Simulation summary

Q: What does transition-state theory on r²SCAN+rVV10 give for triisobutylaluminium adsorbed on a full inhibitor layer of aniline (bound by aniline → C6H6N* + ½ H2; 5.4 per nm²), less one molecule per cell, on clean Cu(111) (in-plane cell area 1.48 nm²) (remark: not checked against measurements; with estimated vibrations)?
A: The 150 °C rate constant for desorption as the intact molecule, as log10(k/s⁻¹) is 12.9.

Task: estimate the transition-state theory on rev-vdW-DF2//r²SCAN+rVV10 result for tetrakis(dimethylamido)hafnium adsorbed on a full inhibitor layer of diethyl disulfide (bound by Et2S2 → 2 C2H5S*; 2.5 per nm²), less one molecule per cell, on clean Ru(0001) (in-plane cell area 1.57 nm²) (remark: not checked against measurements; with estimated vibrations).
Answer: 150 °C rate constant for desorption as the intact molecule, as log10(k/s⁻¹) 12.3

Task: estimate the transition-state theory on r²SCAN+rVV10 result for tricarbonyl(2,3-dimethylbutadiene)ruthenium adsorbed on 4H-SiC(0001) with each outermost Si atom capped by a single OH (in-plane cell area 0.98 nm²) (remark: not checked against measurements; on the hexagonally stacked one of this polytype's two terraces).
Answer: 150 °C rate constant for desorption as the intact molecule, as log10(k/s⁻¹) 11.9

Q: What does transition-state theory on optB88-vdW//r²SCAN+rVV10 give for tricarbonyl(trimethylenemethane)ruthenium adsorbed on a full inhibitor layer of (dimethylamino)trimethylsilane (bound by SiMe3(NMe2) + H* → SiC3H9* + C2H7N; 2.3 per nm²) on rutile SnO2(110) terminated by 4.7 terminal and 4.7 bridging OH groups per nm² (in-plane cell area 1.29 nm²) (remark: not checked against measurements; sensitive to the slab's thickness; with estimated vibrations)?
A: The 150 °C rate constant for desorption as the intact molecule, as log10(k/s⁻¹) is 12.7.

Q: What does transition-state theory on HSE06-D3(BJ)//r²SCAN+rVV10 give for MoCl5 adsorbed on a full inhibitor layer of trimethoxy(propyl)silane (bound by Si(nPr)(OMe)3 + H* → SiC5H13O2* + CH4O; 2.5 per nm²) on amorphous HfO2 with 6.7×10¹⁴ OH/cm² (in-plane cell area 1.19 nm²) (remark: not checked against measurements; its electronic state is in doubt; one patch of a glass that a learned potential made; with estimated vibrations)?
A: The 250 °C rate constant for desorption as the intact molecule, as log10(k/s⁻¹) is 12.3.

Task: estimate the transition-state theory on rev-vdW-DF2//r²SCAN+rVV10 result for trimethylindium adsorbed on a full inhibitor layer of aniline (bound by aniline + OH* → C6H6N* + H2O; 4.5 per nm²) on amorphous Al2O3 with 7.2×10¹⁴ OH/cm² (in-plane cell area 1.11 nm²) (remark: not checked against measurements; one patch of a glass that a learned potential made; the slab has a lower form; with estimated vibrations).
Answer: 150 °C rate constant for desorption as the intact molecule, as log10(k/s⁻¹) 12.9

Task: estimate the transition-state theory on optB88-vdW//r²SCAN+rVV10 result for (cyclopentadienyl)tris(dimethylamido)hafnium adsorbed on a full inhibitor layer of butyltrihydroxysilane (bound by Si(nBu)(OH)3 → SiC4H11O3* + ½ H2; 5.4 per nm²) on clean W(110) (in-plane cell area 1.48 nm²) (remark: not checked against measurements; with estimated vibrations).
Answer: 150 °C rate constant for desorption as the intact molecule, as log10(k/s⁻¹) 11.3 and 250 °C rate constant for desorption as the intact molecule, as log10(k/s⁻¹) 12.8

Q: What does transition-state theory on r²SCAN+rVV10 give for tricarbonyl(1,3-cyclohexadiene)ruthenium adsorbed on a full inhibitor layer of aniline (bound by aniline → C6H6N* + ½ H2; 4.5 per nm²), less one molecule per cell, on clean TiN(100) surface (in-plane cell area 1.78 nm²) (remark: not checked against measurements; with estimated vibrations)?
A: The 150 °C rate constant for desorption as the intact molecule, as log10(k/s⁻¹) is 12.3.

Task: estimate the transition-state theory on HSE06-D3(BJ)//r²SCAN+rVV10 result for H2 adsorbed on a full inhibitor layer of butanethiol (bound by BuSH + OH* → C4H9S* + H2O; 4.1 per nm²) on amorphous MoO3 with 4.1 OH per nm² (a model of molybdenum's native oxide) (1.46 nm² cell) (remark: r2SCAN+rVV10 missed its lab check on layers' densities and losses; one patch of a glass that a learned potential made).
Answer: 250 °C rate constant for desorption as the intact molecule, as log10(k/s⁻¹) 13.0, 350 °C rate constant for desorption as the intact molecule, as log10(k/s⁻¹) 12.9 and 450 °C rate constant for desorption as the intact molecule, as log10(k/s⁻¹) 12.9

Q: What does transition-state theory on ωB97M-V//r²SCAN+rVV10 give for tetrakis(ethylmethylamido)hafnium adsorbed on α-cristobalite SiO2(101) surface with 4.9 Si-H groups per nm² (in-plane cell area 1.63 nm²) (remark: not checked against measurements)?
A: The 150 °C rate constant for desorption as the intact molecule, as log10(k/s⁻¹) is 10.6 and the 250 °C rate constant for desorption as the intact molecule, as log10(k/s⁻¹) is 12.2.

Task: estimate the transition-state theory on rev-vdW-DF2//r²SCAN+rVV10 result for H2 adsorbed on amorphous WO3 with 4.1 OH per nm² (a model of tungsten's native oxide), carrying the product of Ru(PhEt)(Et-chd) → Ru(PhEt)* + Et-chd (in-plane cell area 1.46 nm²) (remark: not checked against measurements; its electronic state is in doubt; one patch of a glass that a learned potential made; the precursor's own reaction is doubtful).
Answer: 250 °C rate constant for desorption as the intact molecule, as log10(k/s⁻¹) 13.0, 350 °C rate constant for desorption as the intact molecule, as log10(k/s⁻¹) 13.0 and 450 °C rate constant for desorption as the intact molecule, as log10(k/s⁻¹) 13.0

Task: estimate the transition-state theory on optB88-vdW//r²SCAN+rVV10 result for H2 adsorbed on a full inhibitor layer of pivalic acid (bound by tBuCOOH → C5H9O* + O* + ½ H2; 2.6 per nm²) on clean Mo(110) (in-plane cell area 1.54 nm²) (remark: r2SCAN+rVV10 missed its lab check on layers' densities and losses).
Answer: 150 °C rate constant for desorption as the intact molecule, as log10(k/s⁻¹) 12.9, 250 °C rate constant for desorption as the intact molecule, as log10(k/s⁻¹) 12.9, 350 °C rate constant for desorption as the intact molecule, as log10(k/s⁻¹) 12.9 and 450 °C rate constant for desorption as the intact molecule, as log10(k/s⁻¹) 12.9

Q: What does transition-state theory on rev-vdW-DF2//r²SCAN+rVV10 give for tetraisopropoxohafnium adsorbed on H-terminated Si(100)-(2×1), one H per surface dimer atom (in-plane cell area 2.36 nm²) (remark: not checked against measurements)?
A: The 150 °C rate constant for desorption as the intact molecule, as log10(k/s⁻¹) is 11.8.

Task: estimate the transition-state theory on ωB97M-V//r²SCAN+rVV10 result for (cyclopentadienyl)tris(dimethylamido)hafnium adsorbed on a full inhibitor layer of octylphosphonic acid (bound by OctPO3H2 + NH2* → PC8H18O3* + NH3; 4.3 per nm²), less one molecule per cell, on amorphous Si3N4 with 4.3 NH2 and 4.3 NH per nm² (1.16 nm² cell) (remark: not checked against measurements; one patch of a glass that a learned potential made; the reference layer relaxed to a lower form; the slab has a lower form; with estimated vibrations).
Answer: 150 °C rate constant for desorption as the intact molecule, as log10(k/s⁻¹) 10.3 and 250 °C rate constant for desorption as the intact molecule, as log10(k/s⁻¹) 12.0

Q: What does transition-state theory on optB88-vdW//r²SCAN+rVV10 give for (tert-butyl)phosphine adsorbed on Si0.5Ge0.5(100)-2×1 surface with one hydrogen atom bonded to each end of every dimer (in-plane cell area 1.22 nm²) (remark: not checked against measurements; one random arrangement of the alloy)?
A: The 150 °C rate constant for desorption as the intact molecule, as log10(k/s⁻¹) is 11.9 and the 250 °C rate constant for desorption as the intact molecule, as log10(k/s⁻¹) is 12.7.

Q: What does transition-state theory on optB88-vdW//r²SCAN+rVV10 give for aniline adsorbed on Ge(100)-(2×1), with one H on each dimer atom (1.28 nm² cell) (remark: not checked against measurements)?
A: The 150 °C rate constant for desorption as the intact molecule, as log10(k/s⁻¹) is 11.6, the 250 °C rate constant for desorption as the intact molecule, as log10(k/s⁻¹) is 12.5 and the 350 °C rate constant for desorption as the intact molecule, as log10(k/s⁻¹) is 13.0.

Q: What does transition-state theory on optB88-vdW//r²SCAN+rVV10 give for H2 adsorbed on AlN(0001), with NH2 on three in four of the top Al atoms and NH3 on the rest, carrying the product of N-H* + Ru(acac)2(CO)2 → N-Ru(acac)(CO)2* + Hacac (in-plane cell area 1.00 nm²) (remark: not checked against measurements; the polar slab has an unscreened field; the precursor's own reaction is doubtful)?
A: The 150 °C rate constant for desorption as the intact molecule, as log10(k/s⁻¹) is 12.9, the 250 °C rate constant for desorption as the intact molecule, as log10(k/s⁻¹) is 12.9, the 350 °C rate constant for desorption as the intact molecule, as log10(k/s⁻¹) is 12.9 and the 450 °C rate constant for desorption as the intact molecule, as log10(k/s⁻¹) is 12.9.